At the r2SCAN level, the barium zirconium tungsten oxide BaZrWO6 (P-31c) shows a K/μ of 2.53, a longitudinal sound velocity of 4.87 km s⁻¹, a transverse speed of sound of 2.48 km s⁻¹, an average sound velocity of 2.78 km s⁻¹, a Debye temperature (ΘD) of 329 K and a minimum phonon thermal conductivity of 0.86 W/m·K.
According to r2SCAN, CsClO2 (Cmcm) has a K/μ of 2.55, a longitudinal sound velocity of 2.70 km s⁻¹, a transverse speed of sound of 1.37 km s⁻¹, an average sound velocity of 1.54 km s⁻¹, a Debye temperature (ΘD) of 161 K and a minimum phonon thermal conductivity of 0.37 W/m·K.
According to r2SCAN, TiCrAs2 (P-3m1) (remark: metallic, and in good metals electrons carry most of the heat) has a K/μ of 1.51, a longitudinal sound velocity of 5.75 km s⁻¹, a transverse speed of sound of 3.41 km s⁻¹, an average sound velocity of 3.77 km s⁻¹, a Debye temperature (ΘD) of 436 K and a minimum phonon thermal conductivity of 1.1 W/m·K.
At the r²SCAN+rVV10 level, C12H19NNiSi (P-1) shows a K/μ of 1.89, a longitudinal sound velocity of 3.63 km s⁻¹, a transverse speed of sound of 2.02 km s⁻¹, an average sound velocity of 2.25 km s⁻¹, a Debye temperature (ΘD) of 321 K and a minimum phonon thermal conductivity of 0.98 W/m·K.